Calculated properties

We ran r2SCAN ΔSCF on an O atom (neighbours Ga at 1.86 Å (which has 4 O), Ga at 1.87 Å (4 O), Ga at 1.90 Å (4 O)) in amorphous Ga2O3 (defect-free, quenched sample 7) (remark: not checked against measurements; a learned potential made the glass) and found that its core-level O 1s binding-energy shift (relative to its element's mean in the defect-free film) is 0.93 eV.